DFT results

## CuAlI4, sheet, +0.5% biaxial strain in its plane
PBE results
remark: without LO-TO splitting
top optical phonon: 287 cm⁻¹

## InScO3 in P3m1, on the lattice of LuScO3
PBEsol results
remark: without LO-TO splitting
top optical phonon: 512 cm⁻¹